Computed values

We ran transition-state theory on r²SCAN+rVV10 (no better than guessing on published processes) on the initial uptake of HfCl4 after the inhibitor hexafluoroacetylacetone (enol) (100 Pa; a layer with a one-molecule gap in each cell wherever it stays) on pristine W(110) compared to a-SiO₂ with a surface OH density of 4.1 per nm² (precursor partial pressure 10 Pa) (remark: this method missed its lab check on sticking probabilities; first steps on ideal surfaces, not a film's selectivity; one patch of a glass that a learned potential made; the slab has a lower form; this approach missed its lab check on selectivity; uptake on W(110) may be too high) and found that its log10[uptake rate on W(110) / uptake rate on SiO₂] at 150 °C is 0.0, its log10[uptake rate on W(110) / uptake rate on SiO₂] at 250 °C is 0.0 and its log10[uptake rate on W(110) / uptake rate on SiO₂] at 350 °C is 0.0.